When AgCo3 in Pmmm is calculated with PET-OMat-S (machine-learned potential), the lowest q = 0 optical phonon frequency ν_opt (minus sign if imaginary) is 109.6 1/cm.